According to PBEsol, GaSc2BN4 (P3m1) (on the lattice of GaAl2BN4) has a computed minimum direct energy gap of 2.304 eV.

According to LDA (VWN), ordered Ta<sub>0.5</sub>Nb<sub>0.5</sub>Mo (P2/m) (+3.6% strain along [100], no Poisson relaxation) has a near-Fermi-level density of states (DOS, window half-width ≈ 0.2 eV) of 0.676 states/eV per atom and an average band velocity magnitude at E<sub>F</sub> of 5.993 10⁵ m/s.